DFT results

electron-attachment-induced fragmentation of an isolated Ga(O2CH)3 molecule into isomerized Ga(O2CH)2⁻ and O2CH / ωB97M-V//ωB97X-D3(BJ) (remark: not checked against measurements) / thermochemical threshold at 0 K 1.94 eV
the gas-phase dissociative ionization e⁻ + HfCp2(NH2)2 → HfCp2(NH2) + NH2⁺ + 2 e⁻ / PBE0-D3(BJ)//ωB97X-D3(BJ) (remark: not checked against measurements) / thermochemical threshold at 0 K 14.66 eV
gas-phase reaction e + TaOCl → TaO + Cl⁺ + 2e / PBE0-D3(BJ)//ωB97X-D3(BJ) (remark: not checked against measurements; a ground state's spin is unsure; lacks the spin-orbit correction) / thermochemical threshold at 0 K 17.61 eV
the gas-phase dissociative electron attachment e⁻ + GaH2(NMe2) → GaH(NMe2)⁻ + H / PBE0-D3(BJ)//ωB97X-D3(BJ) (remark: not checked against measurements) / thermochemical threshold at 0 K 2.08 eV
gas-phase dissociative electron attachment e⁻ + HfCp(OMe)3 → Hf(OMe)3 + Cp⁻ / PBE0-D3(BJ)//ωB97X-D3(BJ) (remark: not checked against measurements) / thermochemical threshold at 0 K 2.32 eV
e + SnH2(CF3) → H + SnH(CF3)+ + 2e (dissociative ionization, gas phase) / CCSD(T)//ωB97X-D3(BJ) (remark: not checked against measurements) / thermochemical threshold at 0 K 10.97 eV
e + TiCl3(OAc) → Cl + TiCl2(OAc)+ + 2e (dissociative ionization, gas phase) / PBE0-D3(BJ)//ωB97X-D3(BJ) (remark: not checked against measurements) / thermochemical threshold at 0 K 11.12 eV
the gas-phase dissociative ionization e⁻ + SH(OEt) → SH⁺ + OEt + 2 e⁻ / PBE0-D3(BJ)//ωB97X-D3(BJ) (remark: not checked against measurements; a structure keeps a stray imaginary mode) / thermochemical threshold at 0 K 12.75 eV
gas-phase dissociative ionization e⁻ + V(OMe)4 → V(OMe)3 + OCH3⁺ (rearranged) + 2 e⁻ / PBE0-D3(BJ)//ωB97X-D3(BJ) (remark: not checked against measurements) / thermochemical threshold at 0 K 10.72 eV
electron ionization of gaseous PO2(OH) with neutral loss of PO2 to leave OH⁺ and 2 free electrons / CCSD(T)//ωB97X-D3(BJ) (remark: not checked against measurements) / thermochemical threshold at 0 K 17.46 eV
gas-phase reaction e + LuH2 → LuH + H⁺ + 2e / ωB97M-V//ωB97X-D3(BJ) (remark: not checked against measurements) / thermochemical threshold at 0 K 15.67 eV
the gas-phase dissociative ionization e⁻ + YHCl2 → YHCl⁺ + Cl + 2 e⁻ / B2GP-PLYP-D3(BJ)//ωB97X-D3(BJ) (remark: not checked against measurements) / thermochemical threshold at 0 K 11.74 eV
the gas-phase dissociative electron attachment e⁻ + MoH(CO)5 → Mo(CO)5⁻ + H / PBE0-D3(BJ)//ωB97X-D3(BJ) (remark: not checked against measurements) / thermochemical threshold at 0 K -0.51 eV
MnBr(CO)⁺ + CO + 2e⁻ channel in electron ionization of gas-phase MnBr(CO)2 / ωB97M-V//ωB97X-D3(BJ) (remark: not checked against measurements) / thermochemical threshold at 0 K 7.72 eV
gas-phase ion-pair formation e⁻ + Nb(NtBu)(OH) → Nb(OH)⁻ + NtBu⁺ (rearranged) + e⁻ / ωB97M-V//ωB97X-D3(BJ) (remark: not checked against measurements; a ground state's spin is unsure) / thermochemical threshold at 0 K 10.48 eV
gas-phase dissociative ionization e⁻ + Sn(tBu)(NMe2)3 → Sn(NMe2)3⁺ + tBu + 2 e⁻ / B2GP-PLYP-D3(BJ)//ωB97X-D3(BJ) (remark: not checked against measurements) / thermochemical threshold at 0 K 8.47 eV